r²SCAN run on TlLu2F7 [Cmmm] finished: 6s-projected electron count per Tl site in the occupied bands = 1.9, thallium 6s band centre (filled states only, valence band top at zero) = -1.30 eV, 6p-projected electron count per Tl site in the occupied bands = 0.3, thallium 6p band centre (filled states only, valence band top at zero) = -2.57 eV, 5d-projected electron count per Lu site in the occupied bands = 1.0, lutetium 5d band centre (filled states only, valence band top at zero) = -3.17 eV
r²SCAN run on MnSnRuO6 [P4_2nm], 99Ru Mössbauer parameters finished: chemical isomer shift of Ru relative to ruthenium metal = -0.21 mm/s, ruthenium nuclear quadrupole coupling e²Qq = 1.28 mm/s, electric field gradient V_zz at Ru = 16.5 ×10²¹ V/m², η_Q(Ru) = 0.02
r²SCAN run on La2Mn2Ge2N [C2/m] finished: stiffness matrix element C11 = 174 GPa, stiffness matrix element C12 = 32.7 GPa, stiffness matrix element C13 = 37.0 GPa, stiffness matrix element C22 = 167 GPa, stiffness matrix element C23 = 66.2 GPa, stiffness matrix element C33 = 132 GPa
r2SCAN+rVV10 run on Rb3Np2ZrS6 [C2/m] finished: electric field gradient V_zz at Zr = 1.67 ×10²¹ V/m², η_Q(Zr) = 0.52, Zr NQCC (absolute value) = 7.09 MHz, frequency of the uppermost Zr NQR line = 2.03 MHz
r2SCAN+rVV10 run on As8Se3 [R-3m] finished: ρλ figure of merit along the worst transport axis = 128 ×10⁻¹⁶ Ω m²
r2SCAN+rVV10 run on La5SiBi2 [Pnma] finished: formation energy = -0.94 eV/atom
r²SCAN run on Rb4NaHg3F12 [Im-3m] finished: logarithmic volume derivative of the magnetic moment = 0.26, bulk modulus (K) = 47.5 GPa
r²SCAN run on Rh2InAl [P4/mmm] finished: shortest Rh–Al bond length = 2.58 angstrom, shortest Rh–In bond length = 2.80 angstrom
r2SCAN+rVV10 run on KAlSnS4 [I-4] finished: energy above hull (E_hull) = 71 meV per atom, atomisation energy per atom = 3.95 eV/atom, mass density = 2.71 g/cm³, formation energy with SOC = -1.027 eV/atom
r²SCAN run on Nb4Co4Si7 [I4/mmm] finished: bulk modulus B_0 = 227 GPa
r²SCAN run on Zn8GaAl6 [P-3] finished: 3p-projected electron count per Al site in the occupied bands = 2.6, DOS-weighted average of E − E_F over occupied Al 3p states = -4.56 eV
r2SCAN+rVV10 shifted to the HSE06 gap run on Zr(HPO3)2 [P-3] finished: refractive index at 589 nm (E ⊥ c) = 1.75, n (E ∥ c, λ = 589 nm) = 1.68